Computed values

unsupported 5-cation-layer (111) slab cleaved from ferroelectric o-HfO₂ (Pca21), P ∥ c, 1 HCl(ads) per face, 45 Å² cell | r2SCAN+rVV10 (remark: not checked against measurements) | mean length of the bonds from OH to its 2 coordinating metal ions at the positive polar termination 2.17 Å | average Bader charge of OH coordinated to 2 cations on the positively polarized surface -0.72 e